Calculated properties

With CHGNet 0.3.0 (machine-learned potential), we obtain for monoclinic ordered ZrSbTe0.5Se0.5 in P2_1/m, #11 (at 3 GPa) a mean atomic volume of 23 Å³/atom. With DFT (PBE), we obtain for tetragonal ZrZn2In in P4/mmm, #123 a mean atomic volume of 19 Å³/atom.